Simulation summary

| formula | space group | system | theory | remark | result |
|---|---|---|---|---|---|
| Fe2Si (diiron silicide) | P-3m1 | dilute solid solution of phosphorus | r2SCAN | it replaces Si | enthalpy of solution at saturation 0.69 eV; solute relaxation volume -0.3 Å³ per solute atom |
| CeRhAl | Pnma | dilute Sn solute | r2SCAN | it replaces Al | enthalpy of solution at saturation 0.22 eV; solute relaxation volume 7.5 Å³ per solute atom |
| ZrSi2 | Cmcm | dilute S solute | r2SCAN | it replaces Si | enthalpy of solution at saturation 2.30 eV; solute relaxation volume 3.1 Å³ per solute atom |
| C15 TiCo2 | Fd-3m | dilute solid solution of bismuth | r2SCAN | it replaces Ti | enthalpy of solution at saturation 1.06 eV; solute relaxation volume 7.0 Å³ per solute atom |
| B2 La3 Ni13 | P6/mmm | dilute solid solution of titanium | r2SCAN | it replaces La | enthalpy of solution at saturation 1.07 eV; solute relaxation volume -11.3 Å³ per solute atom |
| Sn2 Y1 Zn1 | P4/nmm | dilute solid solution of niobium | r2SCAN | it replaces Y | enthalpy of solution at saturation 0.76 eV; solute relaxation volume -17.1 Å³ per solute atom |
| Ni1 Pd3 Si4 | P2_1/m | dilute solid solution of tantalum | r2SCAN | it replaces Pd | enthalpy of solution at saturation 1.38 eV; solute relaxation volume 4.0 Å³ per solute atom |
| ε-tetramanganese nitride | - | dilute solid solution of silicon | r2SCAN | it replaces Mn | enthalpy of solution at saturation 1.25 eV; solute relaxation volume -1.8 Å³ per solute atom; μ_solute -0.2 μB |